When the band of the Si-O stretch of OH bonded to Si (mixed with the bend of OH bonded to Si; motion of the slab's own bonds; 7 modes per cell) at the reacting site before the step O-SiMe3* + WF6 → O-WF5* + SiMe3F (earlier: SiMe3(NMe2) binds at O-H and loses NMe2 as HNMe2) on α-cristobalite SiO<sub>2</sub>(101) surface with 4.9 single silanol groups per nm² (lateral cell size 1.6 nm²) is calculated with GGA-PBEsol (remark: such values missed their lab check in r2SCAN+rVV10), the ω<sub>harm</sub> (intensity-weighted mean) is 904 cm^-1.